DFT results

- 12R-lead iodide: r2SCAN+rVV10 formation energy from the elements -0.73 eV atom⁻¹; vs measured: PbI2 (P-3m1): formation enthalpy = -175.48 kJ/mol (298 K)
- rhombohedral K<sub>2</sub>Li<sub>2</sub>SrP<sub>2</sub> (R-3m, no. 166): r2SCAN+rVV10 formation energy from the elements -0.74 eV atom⁻¹